{"compound": "Al_5 cluster supported on bare rutile TiO2(110)", "system": "lowest-energy structure lying parallel to the surface", "method": "r2SCAN+rVV10", "remark": "an atom lies within the surface; the lowest form lies wholly beneath the top layer; depends on the slab's thickness", "shortest Al-Al internuclear distance in the cluster [Å]": 2.87, "distance to the nearest surface O atom [Å]": 1.80, "cluster net charge from Bader analysis [e]": 12.89, "net Hirshfeld spin moment of the cluster [μB]": 0.0, "binding energy of the cluster to the surface, relative to the free cluster in the same frozen geometry (positive if bound) [eV]": 17.31}